1. C<sub>2</sub>CdCoO<sub>6</sub> [R-3, rhombohedral]: r²SCAN largest local magnetic moment (spin contribution) 2.668 Bohr magnetons